Within r2SCAN, Pd2CoCuO4 (P2/m) is found to have an electronic DOS in a window of about ±0.4 eV centered on the Fermi energy of 0.344 states/eV per atom, a spin polarization around the Fermi energy of -38.77 % and a maximum atom-resolved spin moment of 0.803 μ_B.

Fe4CoNi11 (P4/mmm) was studied in optB88-vdW, where its electronic DOS in a window of about ±0.4 eV centered on the Fermi energy equals 0.893 states/eV per atom, its spin polarization around the Fermi energy equals -56.85 % and its maximum atom-resolved spin moment equals 2.799 μ_B.

A Cd atom occupying a Cr lattice site (CdCr) in C15 Cr2Nb (Fd-3m) (1 of 16 replaced) was studied in LDA, where its electronic DOS in a window of about ±0.4 eV centered on the Fermi energy equals 1.038 states/eV per atom.

Within HSE12, a neutral Hf-site vacancy (VHf) (site 3 of 4) in Hf4S3Se3Te2 (P3m1) (36 atoms/cell) is found to have an electronic DOS in a window of about ±0.4 eV centered on the Fermi energy of 0.064 states/eV per atom.

A neutral Ni-on-V antisite in LaVNiP2 (I-4m2) (25-atom cell) was studied in r2SCAN, where its electronic DOS in a window of about ±0.4 eV centered on the Fermi energy equals 0.541 states/eV per atom, its spin polarization around the Fermi energy equals 19.12 %, its total magnetization of the cell equals 5.074 μ_B and its maximum atom-resolved spin moment equals 1.229 μ_B.

A Pb atom occupying a Sn lattice site (Pb(Sn)) in SnV3 (P4/mmm) (1 of 8 replaced) was studied in PBEsol, where its electronic DOS in a window of about ±0.4 eV centered on the Fermi energy equals 0.947 states/eV per atom.

Within PBEsol, a neutral Ga-site vacancy (VGa) (next to 6 Cu, 7 Ga and 1 Sc) in Cu5Ga7Sc (C2) (26 atoms/cell) is found to have an electronic DOS in a window of about ±0.4 eV centered on the Fermi energy of 0.305 states/eV per atom.

A Ba atom occupying a Ca lattice site (BaCa) (20-fold site) in Ca3Ni8Pt (R-3m) (1 of 9 replaced) was studied in SOGGA, where its electronic DOS in a window of about ±0.4 eV centered on the Fermi energy equals 1.123 states/eV per atom, its spin polarization around the Fermi energy equals -29.01 %, its total magnetization of the cell equals 7.44 μ_B and its maximum atom-resolved spin moment equals 0.382 μ_B.

Within r2SCAN, C2HfN3Ti4 (R3m) is found to have an electronic DOS in a window of about ±0.4 eV centered on the Fermi energy of 0.328 states/eV per atom.

Within HISS, a Sn atom occupying a Ge lattice site (SnGe) in orthorhombic copper germanium selenide (1 of 5 replaced) (remark: doubtful: the average over energy may be far from the value at the Fermi level itself, and can even change the other way) is found to have an electronic DOS in a window of about ±0.4 eV centered on the Fermi energy of 0.022 states/eV per atom.

Zr3VIn2C2 (P3m1) was studied in SCAN+rVV10 (remark: doubtful: a missing or small moment may come from starting with too little spin, or none), where its electronic DOS in a window of about ±0.4 eV centered on the Fermi energy equals 0.415 states/eV per atom.

Within PBEsol, O4Te3U4 (I4/mmm) (remark: doubtful) is found to have an electronic DOS in a window of about ±0.4 eV centered on the Fermi energy of 1.761 states/eV per atom and a spin polarization around the Fermi energy of 93.74 %.

Within OFR2, a neutral Ni-site vacancy (VNi) in GaMgNiRu (F-43m) (32 atoms/cell) is found to have an electronic DOS in a window of about ±0.4 eV centered on the Fermi energy of 0.493 states/eV per atom.

Within r2SCAN+rVV10, a Ni atom occupying a Pt lattice site (NiPt) in IrPt2Ti (P4/mmm) (1 of 16 replaced) is found to have an electronic DOS in a window of about ±0.4 eV centered on the Fermi energy of 0.495 states/eV per atom.

Cl substituting for Se (next to 3 Ba and 3 La) in BaLa2Se3 (P-3m1) (1 in 12) was studied in HSE06, where its electronic DOS in a window of about ±0.4 eV centered on the Fermi energy equals 0.377 states/eV per atom.

Ag2AuBa3Mg6Pt3 (Fmm2) was studied in HSEsol, where its electronic DOS in a window of about ±0.4 eV centered on the Fermi energy equals 0.369 states/eV per atom.